DFT results

At the HSE06 level, Cl in place of O in the a-Ta₂O₅ stack between TiN(001) electrodes, with an added 5.2 O/nm² (2.2 Å from the electrode's outer plane at interface 1, at a site bonded to 1 Ta + 1 Ti, 8.6×10¹³ per cm²) (remark: one site in one model) shows a number of electrons transferred from the defect to the electrode (Bader) of 0.41 and a Bader charge of the Cl atom of -0.62 e.